Calculated properties

Formula & Space group & Case & Functional & Remark & Result \\
\hline
La2Co3NiSi4 & C222 & - & GGA-PBEsol & - & N(E) within ~0.4 eV of E$_{F}$ 0.805 states/eV per atom; spin polarization near E$_{F}$ 0.81 %; largest single-site spin moment (m$_{max}$) 0.586 μ_B \\
ZnCuTi$_{6}$ & No. 123 & Pd$_\text{Cu}$ center, substitution level 1/4 & r2SCAN+SOC & - & N(E) within ~0.4 eV of E$_{F}$ 1.275 states/eV per atom \\
SnPbTi$_{4}$ & No. 38 & - & GGA-PBEsol & - & N(E) within ~0.4 eV of E$_{F}$ 0.966 states/eV per atom \\
Al$_{8}$YCa$_{3}$ & No. 156 & V$_\text{Ca}^{0}$ center (next to 12 Al, 3 Ca and 1 Y), simulation box of 36 atoms & r2SCAN-L & - & N(E) within ~0.4 eV of E$_{F}$ 0.515 states/eV per atom \\
Ni$_{8}$LaCa$_{3}$ & No. 160 & - & DFT-LDA & - & N(E) within ~0.4 eV of E$_{F}$ 0.776 states/eV per atom \\
Al$_{13}$Mg$_{3}$ & No. 38 & Al$_\text{Mg}^{0}$ center (next to 11 Al and 1 Mg), simulation box of 32 atoms & HSE & doubtful: the k-mesh, or the interpolation on it, may be too coarse & N(E) within ~0.4 eV of E$_{F}$ 0.300 states/eV per atom \\
Ni$_{2}$Co$_{3}$Rh & No. 6 & - & HSEsol & - & N(E) within ~0.4 eV of E$_{F}$ 0.372 states/eV per atom; spin polarization near E$_{F}$ -44.40 %; largest single-site spin moment (m$_{max}$) 2.194 μ_B \\
AlMgCa & No. 12 & V$_\text{Al}^{0}$ center, simulation box of 36 atoms & HSE & - & N(E) within ~0.4 eV of E$_{F}$ 0.437 states/eV per atom \\
Ni$_{3}$Ta$_{2}$ & No. 129 & Nb$_\text{Ta}$ center (10-fold site), substitution level 1/16 & HISS & - & N(E) within ~0.4 eV of E$_{F}$ 0.302 states/eV per atom \\
TiTaSi & P31m & - & GGA-PBEsol & - & N(E) within ~0.4 eV of E$_{F}$ 0.789 states/eV per atom \\
Al$_{2}$CuTa & No. 123 & - & r²SCAN & - & N(E) within ~0.4 eV of E$_{F}$ 0.246 states/eV per atom \\
Mg3AgIn & Pm-3m & neutral Ag vacancy, 30-atom cell & HSE & - & N(E) within ~0.4 eV of E$_{F}$ 0.295 states/eV per atom \\
AlZn$_{4}$Au$_{3}$Y$_{2}$ & No. 21 & Hg$_\text{Au}$ center (8-fold site), substitution level 1/9 & GGA-PBEsol & - & N(E) within ~0.4 eV of E$_{F}$ 0.453 states/eV per atom \\
B8 aluminium arsenide & - & Ta$_\text{Al}$ center, substitution level 1/18 & r²SCAN & - & N(E) within ~0.4 eV of E$_{F}$ 0.200 states/eV per atom \\
Au$_{2}$LaGe$_{2}$ & No. 139 & - & HISS & - & N(E) within ~0.4 eV of E$_{F}$ 0.208 states/eV per atom \\
Mo$_{3}$HfSe$_{2}$Te$_{6}$ & No. 156 & Bi$_\text{Te}$ center (site 5 of 6), substitution level 1/24 & HSE & - & N(E) within ~0.4 eV of E$_{F}$ 0.207 states/eV per atom \\